First-principles data

Task: estimate the r2SCAN+rVV10 result for Te(SiMe3)2 adsorbed on bare Cu(111) (coverage 0.67 per nm², intact) (remark: this method missed its lab check).
Answer: E_ads (negative for stable adsorption) -1.56 eV

Task: estimate the rev-vdW-DF2 result for cyclo[CH2CH2CH2CH2CH2CH2CHCH] adsorbed on Si-terminated IrSi(011) (axes b < a < c) (remark: this method missed its lab check).
Answer: adsorption energy (negative values indicate binding) -1.42 eV and ΔEf [CH4(g)/H2(g) reference] 5.44 eV

Q: What does RPBE-D3//r2SCAN+rVV10 give for hydroxylated α-Al2O3(0001) (15.3 bridging OH per nm²) with adsorbed SF6 (coverage 0.73 per nm², intact) (remark: not checked against measurements)?
A: The E_ads (negative for stable adsorption) is -0.24 eV.

Q: What does RPBE-D3//r2SCAN+rVV10 give for BuNH2 adsorbed on amorphous SiO2 with 2.1 OSiMe3 and 2.1 OH per nm² (coverage 0.69 per nm², intact) (remark: not checked against measurements; distant slab atoms move, so it may depend on the cell's size; one small patch, and a learned potential made the glass; the surface is metastable, as it has a lower form)?
A: The E_ads (negative for stable adsorption) is -0.95 eV.

Q: What does RPA+rSE@PBEsol//r2SCAN+rVV10 give for pyridine adsorbed on β-Si3N4(0001) with 6.0 NH2 and 6.0 NH per nm² (coverage 0.67 per nm², intact) (remark: not checked against measurements)?
A: The E_ads (negative for stable adsorption) is -0.38 eV.

Q: What does optB88-vdW//rev-vdW-DF2 give for SiHCl3 adsorbed on Si-terminated tetragonal WSi2(112) (remark: the same calculation in rev-vdW-DF2 missed its lab check)?
A: The adsorption energy (negative values indicate binding) is -0.50 eV and the energy of formation from HCl(g), SiH4(g) and H2(g) is -3.00 eV.

Task: estimate the r2SCAN+rVV10 result for a single F atom on GaN(0001) whose outermost Ga atoms carry NH2 (75%) and NH3 (25%) (coverage 0.95 per nm²) (remark: not checked against measurements; the slab has an unscreened polarization field; at best metastable, as a reacted form is lower in r2SCAN+rVV10).
Answer: E_ads (negative for stable adsorption) -2.11 eV and adsorption energy relative to ½ F2 -1.25 eV

Task: estimate the HSE06-D3//r2SCAN+rVV10 result for ZrCp(NMe2)3 adsorbed on chlorinated monoclinic HfO2(-111), with 2.3 terminal Cl and 6.9 bridging Cl per nm² (coverage 0.76 per nm², intact) (remark: not checked against measurements).
Answer: E_ads (negative for stable adsorption) -0.91 eV

Task: estimate the ωB97M-V//r2SCAN+rVV10 result for SiMe3(NHSiMe3) adsorbed on hydroxylated wurtzite ZnO(10-10), with 3.0 terminal OH, 3.0 bridging OH and 3.0 H2O per nm² (coverage 0.75 per nm², intact) (remark: not checked against measurements).
Answer: E_ads (negative for stable adsorption) -0.92 eV

Q: What does rev-vdW-DF2//r2SCAN+rVV10 give for B2H6 on Cl-terminated Si0.5Ge0.5(100)-(2×1), with one Cl per dimer atom (coverage 0.82 per nm², intact) (remark: not checked against measurements; one random arrangement of the alloy)?
A: The E_ads (negative for stable adsorption) is -0.18 eV.

Q: What does rev-vdW-DF2//r2SCAN+rVV10 give for atomic H adsorbed on bare GaSb(110) (coverage 0.63 per nm²) (remark: the same calculation in r2SCAN+rVV10 missed its lab check; a self-trapped state could be lower; the gap nearly closes, so it's sensitive to the cell and method)?
A: The E_ads (negative for stable adsorption) is -1.98 eV and the adsorption energy relative to ½ H2 is 0.45 eV.

Task: estimate the r2SCAN+rVV10 result for SiH3(NiPr2) adsorbate on a clean TiO2(101) substrate (anatase phase) (coverage 0.86 per nm², intact) (remark: not checked against measurements).
Answer: E_ads (negative for stable adsorption) -0.89 eV

Task: estimate the optB88-vdW//rev-vdW-DF2 result for adsorbed SiH3Cl on tetragonal MoSi2(112) (Si termination, Si precoverage 16.9 nm⁻²) (1.24 nm² cell) (remark: the same calculation in rev-vdW-DF2 missed its lab check on clean surfaces; the surface itself rearranges; the layer rearranges into a lower form than its reference; the layer has a lower arrangement that the search missed).
Answer: adsorption energy (negative values indicate binding) -0.44 eV and change in adsorption energy relative to the clean surface (positive = weaker binding) -0.05 eV

Task: estimate the r2SCAN+rVV10 result for SiMe3(NMe2) adsorbed on Si(100)-(2×1), with one OH and one H on each dimer, and every OH on the same side of the row (coverage 0.85 per nm², intact) (remark: not checked against measurements).
Answer: E_ads (negative for stable adsorption) -0.82 eV

Task: estimate the rev-vdW-DF2 result for BCl3_ads on molybdenum (111) (remark: this method missed its lab check).
Answer: adsorption energy (negative values indicate binding) -2.58 eV and energy of formation from HCl(g), BH3(g) and H2(g) -4.99 eV

Q: What does RPBE-D3//r2SCAN+rVV10 give for NO adsorbed on hydroxylated monoclinic ZrO2(-111), with 4.5 bridging OH per nm² (coverage 0.75 per nm², intact) (remark: not checked against measurements)?
A: The E_ads (negative for stable adsorption) is -0.33 eV.

Task: estimate the RPBE-D3//r2SCAN+rVV10 result for HF adsorbed on fluorinated bixbyite Y2O3(111), with 3.1 bridging F per nm² (coverage 0.52 per nm², intact) (remark: not checked against measurements; at best metastable, as a reacted form is lower in r2SCAN+rVV10).
Answer: E_ads (negative for stable adsorption) -0.93 eV

Q: What does RPBE-D3//r2SCAN+rVV10 give for HfI4 adsorbed on 4H-SiC(0001), with one OH on each top Si atom (coverage 1.02 per nm², intact) (remark: not checked against measurements; an idealized termination)?
A: The E_ads (negative for stable adsorption) is -0.28 eV.

Task: estimate the r2SCAN+rVV10 result for EtCOOH adsorbed on bare β-Mo2N(001) (coverage 0.69 per nm², intact) (remark: this method missed its lab check; the surface is metastable, as it has a lower form).
Answer: E_ads (negative for stable adsorption) -1.96 eV

Task: estimate the r2SCAN+rVV10 result for NEt3 adsorbed on Ru(0001), with a full layer of H in fcc hollows (coverage 0.99 per nm², intact) (remark: not checked against measurements; at best metastable, as a reacted form is lower in r2SCAN+rVV10).
Answer: E_ads (negative for stable adsorption) -0.69 eV

Task: estimate the RPBE result for NH2 adsorbed on bare RuAl(110) (coverage 1.00 per nm², intact) (remark: the same calculation in r2SCAN+rVV10 missed its lab check).
Answer: E_ads (negative for stable adsorption) -2.63 eV

Task: estimate the RPBE-D3//r2SCAN+rVV10 result for Hf(NMe2)4 adsorbed on diamond(100)-(2×1), with one H on each dimer atom (coverage 0.99 per nm², intact) (remark: not checked against measurements).
Answer: E_ads (negative for stable adsorption) -0.71 eV

Task: estimate the rev-vdW-DF2 result for Sc(N(CH3)2)3 adsorbed on Al/Sc-terminated Al3Sc(111) (remark: this method missed its lab check).
Answer: adsorption energy (negative values indicate binding) -2.76 eV and energy of formation from Sc(s), CH4(g), NH3(g) and H2(g) 2.02 eV

Q: What does RPA@PBEsol//r2SCAN+rVV10 give for CO/Ge(100)-p(2×2), clean surface with buckled dimers (coverage 0.78 per nm², intact) (remark: this method missed its lab check)?
A: The E_ads (negative for stable adsorption) is -0.23 eV.

Task: estimate the RPBE//rev-vdW-DF2 result for NO on the (111) surface of iridium precovered with 9.7 oxygen atoms per nm² (1.03 nm² cell) (remark: the same calculation in rev-vdW-DF2 missed its lab check on clean surfaces; the layer rearranges into a higher form than its reference, and a lower one may exist; the search may have missed a lower arrangement of the layer).
Answer: adsorption energy (negative values indicate binding) -0.91 eV and change in adsorption energy relative to the clean surface (positive = weaker binding) 0.64 eV

Q: What does rev-vdW-DF2//r2SCAN+rVV10 give for SiH3(NMe2) adsorbed on bare hexagonal La2O3(0001) (coverage 0.83 per nm², intact) (remark: not checked against measurements)?
A: The E_ads (negative for stable adsorption) is -0.97 eV.

Q: What does r2SCAN+rVV10//rev-vdW-DF2 give for IrF4 adsorbed on IrAl(110) exposing both Al and Ir atoms (remark: the same calculation in rev-vdW-DF2 missed its lab check)?
A: The adsorption energy (negative values indicate binding) is -5.12 eV and the formation energy E_f with respect to solid iridium and gaseous HF and H2 is -0.50 eV.

Task: estimate the r2SCAN+rVV10//rev-vdW-DF2 result for CH3CH(CH3)OH on the (111) surface of rhodium precovered with 3.0 PF3 species per nm² (1.01 nm² cell) (remark: the same calculation in rev-vdW-DF2 missed its lab check on clean surfaces; the slab's lower magnetic state isn't used).
Answer: adsorption energy (negative values indicate binding) -1.19 eV and change in adsorption energy relative to the clean surface (positive = weaker binding) -0.16 eV

Task: estimate the rev-vdW-DF2 result for InMe3 adsorbed on bare cubic TaN(100), distorted (coverage 0.65 per nm², intact) (remark: the same calculation in r2SCAN+rVV10 missed its lab check; the thin slab distorts; the surface is metastable, as it has a lower form; at best metastable, as a reacted form is lower in r2SCAN+rVV10).
Answer: E_ads (negative for stable adsorption) -1.24 eV

Q: What does rev-vdW-DF2 give for MoCl5 adsorbed on W(110)-(2×1)-O with 0.5 ML O in threefold hollows (coverage 0.88 per nm², intact) (remark: not checked against measurements; at best metastable, as a reacted form is lower in r2SCAN+rVV10)?
A: The E_ads (negative for stable adsorption) is -1.89 eV.

Q: What does r2SCAN+rVV10 give for MgCp2 adsorbed on bare NiAl(110) (coverage 1.08 per nm², intact) (remark: this method missed its lab check; partly dissociated, with a bond stretched by over 18%)?
A: The E_ads (negative for stable adsorption) is -0.93 eV.

Task: estimate the RPBE//rev-vdW-DF2 result for SiCl2 adsorbed on the Si-terminated TiSi(210) surface (b < c < a) (remark: the same calculation in rev-vdW-DF2 missed its lab check).
Answer: adsorption energy (negative values indicate binding) -1.47 eV and energy of formation from HCl(g), SiH4(g) and H2(g) -1.55 eV